First-principles data

* BaSrSeF2 (space group P4mm): r²SCAN with spin–orbit coupling spin-orbit-induced spin splitting in the valence band 0.00 meV, conduction-band spin splitting 0.00 meV, coefficient α of the linear-in-k spin splitting in the conduction band 0.08 eV Å